{"formula": "diniobium pentoxide", "sg": "P4/n", "xc": "HSE06", "calculated direct band gap [eV]": 3.97, "expt.": "Nb2O5 (orthorhombic, Pbam): band gap = 3.5 eV"}
{"formula": "ordered MgTe₀.₇₅S₀.₂₅", "sg": "Pmm2", "xc": "HSEsol", "calculated direct band gap [eV]": 2.64, "calculated band-gap energy (incl. SOC) [eV]": 2.46, "D_calc [g/cm^3]": 3.55, "E_hull (compound itself excluded from the hull) [meV per atom]": 45}